Al2Cu (space group I4/mcm), randomly distributed N interstitials, 2.9 per 100 lattice sites | PBEsol | calculated density: 4.48 g cm⁻³ | volume dilatation referred to a perfect lattice of as many sites (uncertain by no less than 0.5 percentage points): 1.3 %
monoclinic (P21/c) HfO2, clamped to the polar phase's (101) plane at +3% biaxial strain, in its own lowest orientation | r2SCAN+rVV10 | theoretical density: 10.651 g cm⁻³ | effective polar phonon frequency: 354 1/cm
monoclinic Hf0.5Zr0.5O2, space group P21/c, doped with beryllium (6.25% of cation sites) and containing 3.12% compensating oxygen vacancies, stress-free, one quasi-random Hf15Zr15Be2O62 cell | r2SCAN+rVV10 | theoretical density: 7.570 g cm⁻³ | effective polar phonon frequency: 357 1/cm
polar orthorhombic (Pca21) HfO2 with Ba on 3.12% of the cation sites and compensating vacancies on 1.56% of the O sites, (001) film at +2% biaxial strain, one quasi-random Hf31BaO63 cell | r2SCAN+rVV10 | theoretical density: 10.077 g cm⁻³ | effective polar phonon frequency: 279 1/cm
amorphous-phase Ta50C25N25, without spin | r2SCAN (remark: not checked against measurements; a learned potential made the glass) | mass density, ρ: 13.26 g cm⁻³ | density of states at the Fermi level: 0.29 states/(eV atom)
polar orthorhombic HfO2 (space group 29) with cation-site Gd at 6.25% and compensating O vacancies on 1.56% of the O sublattice, (001) film at -3% biaxial strain, one quasi-random Hf30Gd2O63 cell | r2SCAN+rVV10 | theoretical density: 10.747 g cm⁻³ | effective polar phonon frequency: 325 1/cm
wurtzite AlN with O on 6.25% of the anion sites and compensating vacancies on 2.08% of the cation sites, (0001) film at -2% biaxial strain, Al47N45O3 cell | r2SCAN+rVV10 | theoretical density: 3.351 g cm⁻³ | effective polar phonon frequency normal to the c axis: 710 1/cm | effective frequency of polar phonons polarized along c: 633 1/cm
tetragonal (P42/nmc) HfO2 with Gd on 12.5% of the cation sites, Si on 6.25% of the cation sites and compensating vacancies on 3.12% of the O sites, stress-free, one quasi-random Hf26Gd4Si2O62 cell | r2SCAN+rVV10 (remark: the tetragonal cell is distorted, and is tetragonal only on average) | theoretical density: 9.766 g cm⁻³ | effective polar phonon frequency: 270 1/cm
tetragonal (P42/nmc) HfO2 with In on 6.25% of the cation sites and compensating vacancies on 1.56% of the O sites, clamped to the polar phase's (111) plane at +2% biaxial strain, in its own lowest orientation, one quasi-random Hf30In2O63 cell | r2SCAN+rVV10 (remark: the tetragonal cell is distorted, and is tetragonal only on average) | theoretical density: 10.135 g cm⁻³ | effective polar phonon frequency: 229 1/cm
Si2W (space group I4/mmm), randomly distributed O interstitials, 3.2 per 100 lattice sites | PBEsol | calculated density: 9.78 g cm⁻³ | volume dilatation referred to a perfect lattice of as many sites (uncertain by no less than 0.5 percentage points): 2.4 %
t-ZrO2 (space group P42/nmc) with 6.25% Sn on cation sites and 3.12% uncompensated V_O per O site, stress-free, one quasi-random Zr30Sn2O62 cell | r2SCAN+rVV10 | theoretical density: 6.103 g cm⁻³ | effective polar phonon frequency: 225 1/cm
monoclinic (P21/c) Hf0.5Zr0.5O2 with La on 3.12% of the cation sites, Y on 3.12% of the cation sites and compensating vacancies on 1.56% of the O sites, stress-free, one quasi-random Hf15Zr15LaYO63 cell | r2SCAN+rVV10 | theoretical density: 7.810 g cm⁻³ | effective polar phonon frequency: 337 1/cm